DFT results

a single S atom adsorbed on monolayer 1T-HfS₂ was studied in transition-state theory on rev-vdW-DF2 with r²SCAN+rVV10's prefactor (remark: the same calculation in r2SCAN+rVV10 missed its lab check on barriers), where its hop frequency per pathway in the easiest direction at 25 °C equals 6600 s⁻¹, its hop frequency per pathway in the easiest direction at 100 °C equals 470000 s⁻¹, its hop frequency per pathway in the easiest direction at 250 °C equals 6.1e+07 s⁻¹ and its hop frequency per pathway in the easiest direction at 400 °C equals 9e+08 s⁻¹. Within transition-state theory on PBEsol with r²SCAN+rVV10's prefactor, a single C atom adsorbed on Nb(100) (remark: the same calculation in r2SCAN+rVV10 missed its lab check on barriers) is found to have a hop frequency per pathway in the easiest direction at 25 °C of 2.7e-20 s⁻¹, a hop frequency per pathway in the easiest direction at 100 °C of 9.9e-14 s⁻¹, a hop frequency per pathway in the easiest direction at 250 °C of 3.1e-06 s⁻¹ and a hop frequency per pathway in the easiest direction at 400 °C of 0.044 s⁻¹. Ag/Ta(110) (single adatom, 1.5% biaxial tensile strain) was studied in transition-state theory on PBEsol with r²SCAN+rVV10's prefactor (remark: not checked against measurements), where its hop frequency per pathway in the easiest direction at 25 °C equals 7.1e+06 s⁻¹, its hop frequency per pathway in the easiest direction at 100 °C equals 7.7e+07 s⁻¹, its hop frequency per pathway in the easiest direction at 250 °C equals 1.2e+09 s⁻¹ and its hop frequency per pathway in the easiest direction at 400 °C equals 5.2e+09 s⁻¹. Within transition-state theory on r²SCAN+rVV10, S/GaN(101̄0) (single adatom, bare surface) (remark: this method missed its lab check on barriers; the search for paths was incomplete; assumes that the spin changes freely along the path) is found to have a hop frequency per pathway in the easiest direction at 25 °C of 1.6e-10 s⁻¹, a hop frequency per pathway in the easiest direction at 100 °C of 6.8e-06 s⁻¹, a hop frequency per pathway in the easiest direction at 250 °C of 1.3 s⁻¹ and a hop frequency per pathway in the easiest direction at 400 °C of 1100 s⁻¹. a V monomer on the bare TiN(111) surface with Ti termination was studied in transition-state theory on RPBE with rev-vdW-DF2's prefactor (remark: the same calculation in r2SCAN+rVV10 missed its lab check on barriers; the search for paths was incomplete; the program warned about an electronic state; the slab's magnetism may be an artefact), where its hop frequency per pathway in the easiest direction at 25 °C equals 1.6e+10 s⁻¹ and its hop frequency per pathway in the easiest direction at 100 °C equals 4.4e+10 s⁻¹. Within transition-state theory on r²SCAN+rVV10, a single Os adatom on bare AlN(10-10) (remark: this method missed its lab check on barriers; assumes that the spin changes freely along the path; functionals disagree on its spin; the prefactor is assumed, and may be tenfold off) is found to have a hop frequency per pathway in the easiest direction at 25 °C of 3e+08 s⁻¹, a hop frequency per pathway in the easiest direction at 100 °C of 2.2e+09 s⁻¹, a hop frequency per pathway in the easiest direction at 250 °C of 2.2e+10 s⁻¹ and a hop frequency per pathway in the easiest direction at 400 °C of 8.1e+10 s⁻¹. Cu/Au(111) (single adatom, 1.5% biaxial tensile strain) was studied in transition-state theory on r²SCAN+rVV10 (remark: not checked against measurements), where its hop frequency per pathway in the easiest direction at 25 °C equals 3e+10 s⁻¹ and its hop frequency per pathway in the easiest direction at 100 °C equals 7.5e+10 s⁻¹. Within transition-state theory on RPBE with r²SCAN+rVV10's prefactor, an isolated Ti adatom on Al(111) under 1.5% biaxial compressive strain (remark: not checked against measurements; only a scale, as the barrier is under 3 kT) is found to have a hop frequency per pathway in the easiest direction at 250 °C of 1.8e+11 s⁻¹ and a hop frequency per pathway in the easiest direction at 400 °C of 3.3e+11 s⁻¹. Within transition-state theory on r²SCAN+rVV10 with RPBE's prefactor, an isolated Ag adatom on Ni(111) under 1.5% biaxial compressive strain (remark: not checked against measurements; only a scale, as the barrier is under 3 kT) is found to have a hop frequency per pathway in the easiest direction at 25 °C of 1.5e+11 s⁻¹, a hop frequency per pathway in the easiest direction at 100 °C of 2.2e+11 s⁻¹, a hop frequency per pathway in the easiest direction at 250 °C of 3.4e+11 s⁻¹ and a hop frequency per pathway in the easiest direction at 400 °C of 4.3e+11 s⁻¹. Within transition-state theory on PBEsol with r²SCAN+rVV10's prefactor, Mn/Cu(110) (single adatom, 1.5% biaxial tensile strain) (remark: not checked against measurements) is found to have a hop frequency per pathway in the easiest direction at 25 °C of 5e+09 s⁻¹, a hop frequency per pathway in the easiest direction at 100 °C of 1.6e+10 s⁻¹ and a hop frequency per pathway in the easiest direction at 250 °C of 6.4e+10 s⁻¹. a single Ni atom adsorbed on V(110) was studied in transition-state theory on PBEsol (remark: the same calculation in r2SCAN+rVV10 missed its lab check on barriers), where its hop frequency per pathway in the easiest direction at 25 °C equals 5.2e+06 s⁻¹, its hop frequency per pathway in the easiest direction at 100 °C equals 6.9e+07 s⁻¹, its hop frequency per pathway in the easiest direction at 250 °C equals 1.3e+09 s⁻¹ and its hop frequency per pathway in the easiest direction at 400 °C equals 6.9e+09 s⁻¹. Within transition-state theory on RPBE with r²SCAN+rVV10's prefactor, a single S atom adsorbed on Re(0001) (remark: the same calculation in r2SCAN+rVV10 missed its lab check on barriers) is found to have a hop frequency per pathway in the easiest direction at 25 °C of 36000 s⁻¹, a hop frequency per pathway in the easiest direction at 100 °C of 1.6e+06 s⁻¹, a hop frequency per pathway in the easiest direction at 250 °C of 1.2e+08 s⁻¹ and a hop frequency per pathway in the easiest direction at 400 °C of 1.4e+09 s⁻¹.